Calculated properties

According to DFT (r2SCAN), Zr2TiN3 (Immm) has an electrons per atom (filled shells, Zr 4d) of 2.4, a band centre from the Fermi level (filled shells, Zr 4d) of -4.48 eV, an electrons per atom (filled shells, Ti 3d) of 2.5, a band centre from the Fermi level (filled shells, Ti 3d) of -3.41 eV, an electrons per atom (filled shells, N 2p) of 4.2 and a band centre from the Fermi level (filled shells, N 2p) of -5.30 eV.

At the DFT (r2SCAN) level, Ba2PtAu (P21/m) shows a volume of 31.5 Å³ per atom.